Simulation summary

We ran r2SCAN meta-GGA on Ta₁₁RuSi₂₄ (No. 5) and found that its enthalpy of formation is -0.44 eV/atom.

When SrAu₃In₃ (No. 59) is calculated with r2SCAN meta-GGA, the mass per unit volume is 10.35 g/cm^3, the decomposition energy (negative if stable) is -19 meV/atom, the cohesive energy is 3.31 eV/atom and the density of states at the Fermi energy is 0.34 per eV per atom.

We ran r2SCAN meta-GGA on WGe63 (P-43m) and found that its largest local moment is 1.11 μ_B, its magnetic polarization J is 0.00 T and its ferromagnetic stabilization energy relative to the lowest competing magnetic order is -3 meV per magnetic atom.

We ran r2SCAN meta-GGA on HfSb (No. 198) and found that its mass per unit volume is 11.29 g/cm^3, its decomposition energy (negative if stable) is 12 meV/atom, its cohesive energy is 5.07 eV/atom and its density of states at the Fermi energy is 0.40 per eV per atom.

We ran r²SCANh on olivine-type Mg₂SiSe₄ and found that its calculated energy gap is 3.21 eV.

We ran the study of a defect in HSE06 (with r²SCAN+rVV10's lattice and size correction) on an arsenic vacancy defect in SbAsSe₃ (No. 62) and found that its donor level below the CBM (HSE06) is 0.41 eV, its HSE06 acceptor ionisation energy of the defect, measured from the top of the valence band is 0.58 eV and its deepest defect level from the nearest band edge (HSE06) is 0.41 eV.

We ran r2SCAN meta-GGA on the (101̄1) surface of Ti₅Si₃C (No. 193) and found that its vacuum work function is 3.67 eV.

We ran r²SCAN, for its lowest face on 6H-Ba₃CoIr₂O₉ and found that its specific surface energy is 0.79 J/m² and its Φ is 3.41 eV.

Measurements on La3AgSnS7 (P63) find a density of 5.158 g/cm³ (hexagonal, X-ray density). We ran HSE06 hybrid DFT on La₃AgSnS₇ (No. 173) and found that its calculated direct band gap is 3.12 eV, its mass per unit volume is 5.04 g/cm^3 and its decomposition energy (negative if stable) is -23 meV/atom.

When La₄Al₆O₁₅ (No. 15) is calculated with HSE06 hybrid DFT, the calculated energy gap is 6.11 eV.

When Ba₃Rh(CN)₃ (No. 176) is calculated with r²SCAN+rVV10, the mass per unit volume is 4.62 g/cm^3, the decomposition energy (negative if stable) is -81 meV/atom and the cohesive energy is 5.75 eV/atom.

When the (100) surface of half-Heusler MgAgSb is calculated with RPBE, the RPBE ΔE_ads(*H) is 0.169 eV, the *CO adsorption energy ΔE from RPBE is -0.26 eV and the ΔE(*H) − ΔE(*CO) (GGA-RPBE) is 0.43 eV.